We ran SevenNet-l3i5+D3(BJ) (machine-learned potential) on rhombohedral CeOI2 in R3m, #160 and found that its elastic stiffness coefficient c44 is 3.71 GPa and its Poisson's ratio (Voigt–Reuss–Hill average) is 0.351.